SrLa2In [Fm-3m, #225] by RPBE -> ΔEf -0.15 eV per atom
AlIn3Ga4As8 [R3m, #160] by MACE-MPA-0 (machine-learned potential) -> B0 57 GPa
NiCu5 (010) surface [C2/m, #12], 5.4 Å thick by r2SCAN meta-GGA -> E_vac − EF 4.69 eV
Ga2Al4PAs5 [P3m1, #156], beryllium-for-aluminum substitution (site 1 of 4), 6.25% Be-doped by vdW-DF-cx -> theoretical occupied-unoccupied gap 0.000 eV
rhombohedral AgSbTe2 (11-20) surface, 6.4 Å thick by DFT (PBE) -> mean density of states in a window of roughly ±0.2 eV centred on EF 0.437 states/eV per atom
Ge2N2O [Cmc21], (010) surface, 8.8 Å film by HSE06@PBE -> conduction band minimum below the vacuum level 4.68 eV
CdHfO3 [Cm, #8], neutral hafnium-site vacancy (7-fold site), relative to the pure elements, supercell of 30 atoms by DFT (PBEsol) (remark: doubtful: it includes the strain energy of another functional's geometry) -> ΔEf 13.51 eV
ordered Ta0.5Nb0.5As [Cm, #8] by r2SCAN meta-GGA -> average distance between As and its 6 nearest neighbours 2.623 Å
MoSTe [R3m, #160], free-standing 2D crystal, 1L by PBE+D3(BJ) (remark: doubtful) -> ionisation energy 5.89 eV
Mg4CdS5 [R3m] by revTPSS -> theoretical band gap 2.39 eV
GdPd2P2 (100) surface [I4/mmm, #139], 6.2 Å thick by r2SCAN meta-GGA -> magnetic moment per atom 1.50 μ_B/atom
TiVSi4 (010) surface [Amm2, #38], 6.9 Å thick by DFT (PBEsol) -> E_vac − EF 4.56 eV